First-principles data

Q: What does ωB97X-D3(BJ) give for gaseous InH2Et (name: ethyldihydridoindium)?
A: The zero point energy (ZPE) is 2.077 eV.

Task: estimate the HSE06 result for a N substitutional on O in B1 MgO (charge 0, spin 1/2, about D3d symmetry, nucleus: O with 6 Mg at 2.10 to 2.12 Å, 2.96 Å from the atom with the most spin, mean of 6 alike).
Answer: PAW-sphere p spin population of the atom 0.022 electrons

Task: estimate the rev-vdW-DF2 result for the reaction CC(C)O* → CCO* + C* on Mo(110).
Answer: transition-state C–C bond length for the bond being broken 1.89 Å, modulus of the imaginary harmonic frequency of the transition structure on a rigid slab 385 cm⁻¹, net charge on the adsorbate at the saddle point (Bader partitioning) -2.03 e and E_ZPE(TS) − E_ZPE(IS) -0.05 eV

Q: What does r2SCAN give for a Sb substitutional on Si in CoSi (P2_13, No. 198) (remark: not checked against measurements)?
A: The relative formation energy of Sb (most stable site = 0) under extreme Co-rich conditions, at which a native defect forms at no energy cost is 0.00 eV, the relative formation energy of Sb (most stable site = 0) under extreme Si-rich conditions, at which a native defect forms at no energy cost is 0.00 eV and the ΔEf relative to the most stable Sb site (midpoint chemical potentials) is 0.00 eV.

Task: estimate the RPBE//rev-vdW-DF2 result for O adatom overlayer on Cu(111) (periodic surface cell of 0.9 square nanometres) (remark: the surface itself rearranges; at best metastable in rev-vdW-DF2; may be far too high, as forms that rebuild the surface were set aside).
Answer: E_f per adsorbate at 10.0 nm⁻² (average, referenced to O2(g)) -0.88 eV and E_f per adsorbate at 13.3 nm⁻² (average, referenced to O2(g)) -0.08 eV

Q: What does CCSD(T)//ωB97X-D3(BJ) give for the gas-phase EI fragmentation SiHI2 + e⁻ → [SiHI]⁺ + I + 2e⁻ (remark: not checked against measurements)?
A: The 0 K thermochemical threshold energy is 10.58 eV.

Q: What does r2SCAN give for the vacancy–H complex (V_{O}–H_{i}) in quartz-type GeO2 (net charge +1 e) (remark: the vacancy's electrons may be shared out unevenly)?
A: The Bader partial charge q on one oxygen atom lying 1.4 Å from the defect center is -1.29 e, the Bader partial charge q on one germanium atom lying 1.5 Å from the defect center is 1.79 e, the Bader partial charge q on one germanium atom lying 2.2 Å from the defect center is 1.99 e, the Bader partial charge q on one oxygen atom lying 2.4 Å from the defect center is -1.28 e, the Bader partial charge q on one oxygen atom lying 2.7 Å from the defect center is -1.26 e and the O Bader charge averaged over 2 atoms located 2.8 Å from the center of the defect is -1.25 e.

Q: What does PBE0-D3(BJ)//ωB97X-D3(BJ) give for the capture of a free electron by vapor-phase Fe(CO)2(NO) with dissociation to Fe(CO)2⁻ + NO (remark: not checked against measurements; a ground state's spin is unsure)?
A: The 0 K thermochemical threshold energy is 1.20 eV.